{"formula": "LaNiGa11", "sg": "C2/m", "xc": "r2SCAN", "volume per atom [Å³ per atom]": 17.9}
{"formula": "ScNi8Au3", "sg": "R3m", "xc": "r2SCAN", "volume per atom [Å³ per atom]": 12.8}
{"formula": "orthorhombic Y6AgGa2", "sg": "Immm", "xc": "r2SCAN", "volume per atom [Å³ per atom]": 27.1}
{"formula": "hexagonal ZrPd3Au3", "sg": "P6_3/m", "xc": "r2SCAN", "volume per atom [Å³ per atom]": 16.8}
{"formula": "monoclinic MnScF5", "sg": "C2/c", "xc": "r²SCAN+U", "volume per atom [Å³ per atom]": 14.2}
{"formula": "CaMg2Au2Zn2", "sg": "R-3m", "xc": "r2SCAN", "volume per atom [Å³ per atom]": 20.3}
{"formula": "monoclinic Rb3Dy2HoO6", "sg": "C2/m", "xc": "r2SCAN", "volume per atom [Å³ per atom]": 17.0}
{"formula": "μ-Nb7Ni6", "xc": "r2SCAN", "volume per atom [Å³ per atom]": 14.3}
{"formula": "Er2O2(CN2)", "sg": "P-3m1", "xc": "r2SCAN", "volume per atom [Å³ per atom]": 13.4}
{"formula": "cubic Cd2TiO4", "sg": "Fd-3m", "xc": "r2SCAN", "volume per atom [Å³ per atom]": 13.0}
{"formula": "hexagonal MoRu3", "sg": "P6_3/mmc", "xc": "r2SCAN", "volume per atom [Å³ per atom]": 14.0}
{"formula": "rhombohedral Cs4La3YO8", "sg": "R-3m", "xc": "r2SCAN", "volume per atom [Å³ per atom]": 20.5}